First-principles data

* Ag2NiPdO4 (P2/m): r2SCAN+U electronic DOS at the Fermi energy 0.022 per eV per atom
* La2FeIrSi4 (Amm2): r2SCAN meta-GGA mean atomic volume 18.7 A^3/atom
* TeSe2 (C2): r2SCAN+rVV10 shear elastic modulus 13.4 GPa, Young's modulus E 33.4 GPa, Poisson's ratio (μ) 0.25, crystal density 5.48 g/cm3, bulk modulus 17.3 GPa, universal anisotropy index A^U 5.9
* K3Ag3CdBr8 (R-3m): r2SCAN+rVV10 shifted to the HSE06 gap RI at 589 nm (polarization ⊥ c) 1.90, refractive index along the c axis at 589 nm 1.87
* BaIn4F12 (Im-3m): r2SCAN meta-GGA orbital-resolved DOS at EF for Ba 5d (eV⁻¹ per Ba atom) 0.014, orbital-resolved DOS at EF for In 5s (eV⁻¹ per In atom) 0.28, orbital-resolved DOS at EF for In 5p (eV⁻¹ per In atom) 0.045, orbital-resolved DOS at EF for F 2p (eV⁻¹ per F atom) 0.026
* SrMg5Sn3 (Cmcm): r2SCAN meta-GGA total DOS at the Fermi energy calculated with SOC 0.09 per eV per atom
* NbNiGe2 (P4/nmm): r2SCAN meta-GGA electronic DOS at the Fermi energy 0.38 per eV per atom
* AgTiO3 (P-1): r2SCAN meta-GGA formation energy per atom -2.00 eV per atom
* Mo6SbS8 (R-3): r2SCAN meta-GGA unscreened intraband plasma energy 1.50 eV, minimum Drude plasma frequency over polarization directions 1.14 eV, position of the lowest plasmon resonance 22.06 eV, solar-weighted absorptance of an optically thick sample 55 %, daylight transmittance of a 10 nm film 27 %, width of the hyperbolic region 0.00 eV
* Sc4Ni13C4 (Cmmm): r2SCAN meta-GGA lightness in the CIE L*a*b* color space 78, CIELAB a* 2, colour coordinate b* 4, chroma in the CIE L*a*b* colour space 4
* ScMg2Ir2 (Cmmm): r2SCAN meta-GGA unscreened intraband plasma energy 5.12 eV, minimum Drude plasma frequency over polarization directions 4.55 eV, position of the lowest plasmon resonance 10.96 eV, localized surface plasmon resonance quality factor −ε1/ε2 at 633 nm 0.35, solar-weighted absorptance of an optically thick sample 40 %, daylight transmittance of a 10 nm film 29 %
* ScVCo2Sb2 (Pmn21): r2SCAN+SOC spin-splitting energy ΔE (VB) 0.00 meV, k-linear spin-splitting coefficient of the valence band 0.11 eV Å, spin splitting ΔCB 12 meV, spin-splitting parameter α of the conduction band 0.19 eV Å
* In2GaPuBr6 (R3): r2SCAN+rVV10 formation energy per atom -1.12 eV per atom
* Ni4In (I4/m): r2SCAN+SOC m_orb(Ni) for M ∥ c 0.032 μ_B, mL(Ni) with spins along the a direction 0.032 μ_B
* NaAuF4 (I4/mcm): r2SCAN meta-GGA in-plane (ab) electron effective mass 5.6 m_0, me* along c 1.4 m_0
* CuCNH2S2 (P212121): r2SCAN meta-GGA calculated band gap 1.80 eV
* Ni3FeSn2(PO4)6 (R3): r2SCAN+U principal component of the electric field gradient at the iron site 3.43 ×10²¹ V/m², asymmetry parameter η of the Fe EFG tensor 0.00
* La2AuGaTe5 (Cmc21): r2SCAN+rVV10 hole effective mass along b 0.34 m_0, hole effective mass along a 1.0 m_0, hole effective mass along [001] 1.7 m_0
* K2FeP2O6 (C2/m): HSE06 hybrid DFT calculated direct gap Eg^dir 4.12 eV
* LaNiIn3 (I4mm): r2SCAN meta-GGA position of the reflectivity dip 420 nm, reflectivity at the dip 48 %
* Y2Ni2Sn (P4/mbm): r2SCAN meta-GGA average Y Bader charge 1.58 e, average Ni Bader charge -1.11 e, average Sn Bader charge -0.93 e
* La3P2Te (P-3m1): r2SCAN+rVV10 shear elastic modulus 41.6 GPa, Young's modulus E 105 GPa, Poisson's ratio (μ) 0.26, crystal density 5.68 g/cm3, bulk modulus 71.7 GPa, universal anisotropy index A^U 1.1
* BaPdTe (P63/mmc): r2SCAN+rVV10 ΔE(VB1–VB2) 0.00 eV
* UNi4Sn (F-43m): r2SCAN meta-GGA (remark: metallic, and in good metals electrons carry most of the heat) Pugh ratio (K/G) 3.28, longitudinal sound velocity vL 4.43 km s⁻¹, transverse sound velocity 2.06 km s⁻¹, average sound velocity 2.32 km s⁻¹, θD 284 K, κ_min 0.81 W/m·K